compound	symmetry	system	theory	result	experiment
SrNiPdSi	P6̄m2, No. 187	-	RPA@r²SCAN	energy relative to the R3m structure -16.15 meV/atom	-
CoMn₂TaO₆	P1, No. 1	-	PBEsol	volume 11 Å³ per atom	-
SiO₂	P6₃22, No. 182	[112̄0] axis strained uniaxially by -1.6%	LDA	mean electron effective mass 0.58 electron masses	SiO2 (amorphous): electron mass 0.5 m_e (film, tunnelling effective mass, thermally grown thin oxide, Fowler-Nordheim tunnelling)
Na₂Se₅	C2/m, No. 12	-	PBEsol	shear modulus (Hill average) 7.59 GPa; Young's modulus (Hill average) 20.95 GPa; Poisson's ratio (Hill average) 0.380; longitudinal speed of sound in a polycrystal 3.011 km/s; transverse speed of sound in a polycrystal 1.325 km/s; elastic Debye temperature 154.0 K	-